{"compound": "cubic SiC (3C, F-43m) with 6.25% of the carbon atoms replaced by titanium (3.0×10²¹ cm⁻³)", "system": "periodic array of neutral dopants, at the undoped r2SCAN lattice, site symmetry 3m, no spin-orbit coupling", "method": "r²SCAN", "remark": "not checked against measurements; the valence band edge is ill-defined", "calculated centroid of the second-lowest in-gap impurity band, measured from the valence band maximum [eV]": 1.69, "calculated lower edge of the second-lowest in-gap impurity band relative to the valence band maximum [eV]": 1.09, "calculated top of the next-to-lowest impurity band within the gap, referenced to the VBM [eV]": 1.95, "band filling of the second-lowest impurity band inside the gap [%]": 100, "localisation on Ti of the next-to-lowest impurity band in the gap [%]": 46, "Ti-neighbor weight of the next-to-lowest impurity band in the gap [%]": 23}
{"compound": "GaN (P63mc) with Bi on 2.78% of the N sites (1.2×10²¹ cm⁻³)", "system": "periodic array of neutral dopants, at the undoped r2SCAN lattice, no spin-orbit coupling", "method": "r²SCAN", "remark": "not checked against measurements", "calculated centroid of the second-lowest in-gap impurity band, measured from the valence band maximum [eV]": 1.35, "calculated lower edge of the second-lowest in-gap impurity band relative to the valence band maximum [eV]": 1.21, "calculated top of the next-to-lowest impurity band within the gap, referenced to the VBM [eV]": 1.55, "band filling of the second-lowest impurity band inside the gap [%]": 100, "localisation on Bi of the next-to-lowest impurity band in the gap [%]": 33, "Bi-neighbor weight of the next-to-lowest impurity band in the gap [%]": 19}